Computed values

r2SCAN gives As5GaIn5Sb (space group P3m1) an elastic constant C44 of 22.94 GPa, a ν_VRH of 0.288, a hardness (Vickers, empirical estimate) of 4.108 GPa, a polycrystalline longitudinal sound velocity of 4.076 km/s, an aggregate shear-wave velocity VS of 2.223 km/s and a θD^el of 241.2 K.

PET-OMat-S (machine-learned potential) predicts that IrMn2Pd (space group P4/mmm) (remark: not the ground state) has an elastic constant C44 of 92.42 GPa, a ν_VRH of 0.305, a polycrystalline longitudinal sound velocity of 4.367 km/s, an aggregate shear-wave velocity VS of 2.315 km/s and a θD^el of 314.7 K.

HSE06 predicts that ordered Ge0.5Si0.5C (space group P3m1) ((0001) plane strained biaxially by +1%) has a theoretical minimum direct band gap of 4.189 eV.

RPBE gives Li2TaNbO6 (space group C2/m) (remark: doubtful: it includes the strain energy of another functional's geometry) a formation energy of -2.47 eV atom⁻¹.

LDA predicts that NiPdSi2 (space group P4mm) has a density of 7.352 g/cc, an average nearest-neighbor distance of 2.343 Å, a length of lattice vector a of 3.207 Å, a cell length c of 4.860 Å and a mean distance d_avg of the 6 nearest atoms from the Pd site of 2.454 Å.

PBE gives C5Ta3W2 (space group Immm) ((001) plane strained biaxially by +0.5%) a DOS within ~0.2 eV of EF of 0.404 states/eV per atom, an elastic strain energy of 1.161 meV per atom and a mean biaxial stress (tension positive) of 3.243 GPa.

GW (G0W0@PBE) predicts that C3Si2Sn (space group P3m1) ((0001) plane strained biaxially by -2%) has a theoretical Eg of 0.79 eV.

GFN1-xTB (tight binding) predicts that TiO (space group P63/mmc) has a DOS within ~0.2 eV of EF of 0.858 states/eV per atom, a Fermi-surface average of vF of 0.830 10⁵ m/s and an energy relative to the C2/m phase of 206.7 meV per atom.